{"formula": "Bi2GeO5", "sg": "Cmc21", "case": "-1.2% uniaxial strain along [010]", "expt.": "Bi2GeO5 (orthorhombic, Cmc21): optical gap = 3.35 eV (powder, nanostructure, from absorption edge near 370 nm, nanosheet microflowers, UV-vis diffuse reflectance)", "xc": "HSE", "calculated minimum direct energy gap [eV]": 3.906}
{"formula": "Li6PO5I", "sg": "F-43m, No. 216", "xc": "QSGW", "calculated minimum direct energy gap [eV]": 9.199}
{"formula": "C2H4S2", "sg": "Pna21, No. 33", "xc": "HISS", "calculated minimum direct energy gap [eV]": 3.787}
{"formula": "ScPb2TaO6", "sg": "I4/m, No. 87", "case": "pressure: 6 GPa", "xc": "HSE", "calculated minimum direct energy gap [eV]": 3.447, "relative enthalpy ΔH vs. the Fm-3m polymorph [meV/atom]": -18.23}
{"formula": "PbZnSe2", "sg": "I-42d, No. 122", "xc": "HSE06@PBE", "calculated minimum direct energy gap [eV]": 1.868}
{"formula": "Ba2HfGeO6", "sg": "P4/mmm, No. 123", "xc": "vdW-DF-C09", "calculated minimum direct energy gap [eV]": 2.619}
{"formula": "87R-SiC", "case": "ε_biax = +2.4% in the (11-20) plane", "expt.": "unstrained SiC (3C, F-43m): smallest direct gap = 6.0 eV (298 K)", "xc": "r²SCAN+D3(BJ)", "calculated minimum direct energy gap [eV]": 3.358}
{"formula": "FeGa3", "sg": "P42/mnm, No. 136", "case": "[100] axis strained uniaxially by +1.5%", "xc": "ωB97X", "calculated minimum direct energy gap [eV]": 5.428}
{"formula": "TlAsP2S6", "sg": "P21, No. 4", "case": "lattice parameters set to TlSbP2S6 values", "xc": "r²SCAN", "calculated minimum direct energy gap [eV]": 2.277}
{"formula": "SnS2", "sg": "P42/nmc, No. 137", "expt.": "SnS2 (CdI2 type (C6), P-3m1): smallest direct gap = 2.88 eV (direct transition, optical absorption)", "xc": "HLE17", "calculated minimum direct energy gap [eV]": 1.108}
{"formula": "PbGe2Cl6", "sg": "C2/m", "case": "-3% uniaxial strain along [100]", "xc": "PBE0", "calculated minimum direct energy gap [eV]": 4.454}
{"formula": "InGaAs2", "sg": "P3m1, No. 156", "case": "ε_biax = +0.8% in the (10-10) plane", "expt.": "unstrained Ga0.5In0.5As (alloy, F-43m): band gap = 0.75 eV", "xc": "PBEsol0", "calculated minimum direct energy gap [eV]": 0.955}
{"formula": "Mg4SiGeO8", "sg": "F-43m, No. 216", "xc": "HSE", "calculated minimum direct energy gap [eV]": 5.997}
{"formula": "wurtzite InSb", "case": "+1.12% shear, axes [11-20] and [0001]", "expt.": "unstrained InSb (sphalerite, F-43m): band gap = 0.18 eV (at Γ)", "xc": "HSE", "calculated minimum direct energy gap [eV]": 0.330}
{"formula": "C16H11N3", "sg": "P-1, No. 2", "case": "pressure: 2 GPa", "xc": "HSE06+D3", "calculated minimum direct energy gap [eV]": 2.410, "hole eff. mass (directional harmonic avg.) [m_0]": 1.801}
{"formula": "Cs2TiCl4IBr", "sg": "I4mm", "xc": "GGA-PBEsol", "calculated minimum direct energy gap [eV]": 1.319}